Calculated properties

Pb3Sn2Se2Te3 (R3m)
functional: HSE06 hybrid DFT
theoretical E$_g$: 0.58 eV

GaAl3N2P2 (Pm)
functional: r2SCAN meta-GGA
theoretical direct band gap: 1.226 eV